Computed values

Within DFT (r2SCAN), the (111) surface plane of B2 RuGa (terminated by half a plane of Ru, with Ga beneath) is found to have an outer atoms move out from slab middle (Ru) of -0.48 Å.

Within DFT (r2SCAN), the (010) surface of FeCo6Al5 (Cmmm) (ending in Co2Al2 over FeCo2Al) is found to have an outer atoms move out from slab middle (Al) of 0.01 Å and an outer atoms move out from slab middle (Co) of -0.03 Å.